Simulation summary

At the optB88-vdW level, Rb₂CsPO₄ (I4̄2m) shows an electron band mass of 0.45 m_0.
According to SCAN+rVV10, C₅₆H₆₂Sn₂ (P1̄) has an electron band mass of 1.33 m_0.
At the HSE06+D3(BJ) level, C₂₆H₁₀F₄S₄ (P2₁/c) (2 GPa) (remark: doubtful: the cell isn't fully relaxed) shows an electron band mass of 7.89 m_0.
At the HLE17 level, COTe (R3m) (at 0.5 GPa) (remark: doubtful) shows an electron band mass of 1.58 m_0.
At the DFT-LDA level, C₅H₇I₂N₅ (Pnma) shows an electron band mass of 2.89 m_0.
At the r2SCAN meta-GGA level, Sr4PBiO (I4mm) shows an electron band mass of 0.27 m_0.
According to DFT (PBEsol), BiInCs₂Br₆ (Fm3̄m) (biaxially strained by +2% in the (001) plane) has an electron band mass of 0.13 m_0.
At the WC level, Al₂MgSe₄ (Ima2) (ordered, space group C2) shows an electron band mass of 0.19 m_0.
At the r2SCAN meta-GGA level, YBiIn2O6 (P-6m2) shows an electron band mass of 0.50 m_0.
At the r2SCAN+rVV10 level, O1-nickel(IV) oxide (P3̄m1) (under +1.12% shear between [112̄0] and [11̄00]) (remark: doubtful) shows an electron band mass of 0.76 m_0.
According to DFT (PBEsol), AgCuC₄N₆ (Amm2) has an electron band mass of 0.38 m_0.
According to r2SCAN+D3(BJ), CdMg₃CsAs₃ (Pmm2) has an electron band mass of 0.35 m_0.
At the DFT (PBEsol) level, NbGaBa₂O₆ (Fm3̄m) (remark: doubtful) shows an electron band mass of 1.58 m_0.
At the SCAN level, CsHS (P21/m) (on the lattice of CsHSe) shows an electron band mass of 0.41 m_0.
At the HISS+SOC level, Lu₂Sr₂O₅ (P4/mmm) shows an electron band mass of 0.39 m_0.
According to DFT (PBEsol), half-Heusler NiYSb (biaxially strained by +0.8% in the (001) plane) (remark: doubtful: the gap is so narrow that the bands may be inverted) has an electron band mass of 0.79 m_0.